isolated Ag adatom on the bare RuAl(110) surface by rev-vdW-DF2 -> d_min(adatom–Al) at the saddle point of the lowest-energy hopping path 2.57 Å, height above the topmost atom of the clean surface at the saddle point of the lowest-barrier hop 2.17 Å, Bader charge in the transition state (TS) of the easiest hop -0.22 e, absolute value of the Hirshfeld-projected spin moment on the adatom, easiest-hop TS 0.00 μ_B
single Mn atom adsorbed on Al(110) by r2SCAN+rVV10 (remark: the adatom is metastable, as it's lower once it enters or rearranges the surface) -> nearest-neighbour distance to Al at the preferred adsorption site 2.57 Å, perpendicular height over the clean surface's highest atom, in the most favorable site 1.16 Å, abs(ms) of the adatom from Hirshfeld partitioning, lowest-energy adsorption site 3.99 μ_B